Task: estimate the DFT (PBEsol) result for the Y-Li-In-Ga compound Y4Li2InGa (R-3m).
Answer: electronic DOS in a window of about ±0.2 eV centered on the Fermi energy 0.796 states/eV per atom

Q: What does DFT (PBEsol) give for the Cd-Pt-Sn compound CdPtSn (F-43m)?
A: The electronic DOS in a window of about ±0.2 eV centered on the Fermi energy is 0.397 states/eV per atom, the average vF is 10.56 10⁵ m/s, the isotropic shear modulus μ (Hill approximation) is 25.87 GPa, the polycrystalline Young's modulus (Hill) is 71.91 GPa, the c11 is 140.1 GPa and the c12 is 92.92 GPa.

Task: estimate the DFT (PBEsol) result for HfTiSi4 (F222) (+2.4% biaxial strain in the (001) plane, other dimensions held).
Answer: electronic DOS in a window of about ±0.2 eV centered on the Fermi energy 0.357 states/eV per atom and mean in-plane normal stress in the tension-positive convention 7.364 GPa

Q: What does revTPSS give for CaPdSn6 (P4/mmm)?
A: The electronic DOS in a window of about ±0.2 eV centered on the Fermi energy is 0.513 states/eV per atom.

Q: What does r2SCAN+rVV10 give for carbon disulfide (P-3m1)?
A: The electronic DOS in a window of about ±0.2 eV centered on the Fermi energy is 0.362 states/eV per atom, the average vF is 7.399 10⁵ m/s and the total energy with respect to the Cmce structure is 1197 meV atom⁻¹.

Q: What does r2SCAN meta-GGA give for the Cr-Pd-Rh compound CrPd2Rh (P4/mmm) (on the lattice of CrNi2Rh)?
A: The electronic DOS in a window of about ±0.2 eV centered on the Fermi energy is 1.084 states/eV per atom, the average vF is 3.552 10⁵ m/s, the DOS spin polarization near EF is 36.08 % and the largest local magnetic moment (spin contribution) is 2.657 Bohr magnetons.

Task: estimate the r2SCAN meta-GGA result for Zr2Hf2CN3 (R-3m).
Answer: electronic DOS in a window of about ±0.2 eV centered on the Fermi energy 0.286 states/eV per atom

Task: estimate the MS0 result for the Sr-Mg-Ag-Ga compound Sr2MgAg4Ga3 (P-4m2).
Answer: electronic DOS in a window of about ±0.2 eV centered on the Fermi energy 0.491 states/eV per atom

Q: What does r2SCAN+D3(BJ) give for Ga4S2Se3Te (Pm)?
A: The electronic DOS in a window of about ±0.2 eV centered on the Fermi energy is 0.110 states/eV per atom.

Q: What does DFT (PBEsol) give for the Cu-Ag compound Cu2Ag7 (P-31m) (at 3 GPa)?
A: The electronic DOS in a window of about ±0.2 eV centered on the Fermi energy is 0.237 states/eV per atom.

Task: estimate the HSE06 hybrid DFT result for the La-Cu-Zn compound La3Cu2Zn4 (C2/m) (+3.6% shear strain between [100] and [010]).
Answer: electronic DOS in a window of about ±0.2 eV centered on the Fermi energy 0.668 states/eV per atom, strain energy Es 1.552 meV atom⁻¹ and τ 0.653 GPa

Task: estimate the DFT (PBEsol) result for pentacopper silicide (Amm2).
Answer: electronic DOS in a window of about ±0.2 eV centered on the Fermi energy 0.270 states/eV per atom

Q: What does r2SCAN meta-GGA give for Ti2SSeTe2 (R3m) (on the lattice of Mo2SSeTe2)?
A: The electronic DOS in a window of about ±0.2 eV centered on the Fermi energy is 0.588 states/eV per atom.

Q: What does r2SCAN meta-GGA give for the La-Bi compound LaBi2 (Cmmm)?
A: The electronic DOS in a window of about ±0.2 eV centered on the Fermi energy is 0.465 states/eV per atom.

Q: What does r2SCAN meta-GGA give for PtCo3Al4 (Im-3m)?
A: The electronic DOS in a window of about ±0.2 eV centered on the Fermi energy is 0.318 states/eV per atom, the DOS spin polarization near EF is 35.28 %, the isotropic shear modulus μ (Hill approximation) is 100.2 GPa, the polycrystalline Young's modulus (Hill) is 253.4 GPa, the c11 is 261.0 GPa and the c12 is 138.1 GPa.

Task: estimate the DFT (PBEsol) result for calcium palladium aluminum germanide (CaPdAl2Ge) (I4mm).
Answer: electronic DOS in a window of about ±0.2 eV centered on the Fermi energy 0.257 states/eV per atom